DFT results

Task: estimate the r2SCAN result for the (510) facet of PtHg in C2/m, No. 12.
Answer: surface energy per unit area 0.87 J m-2

Task: estimate the r2SCAN result for the (001) surface of Mn4Pd2Cu2N in I4/mmm.
Answer: surface energy per unit area 1.45 J m-2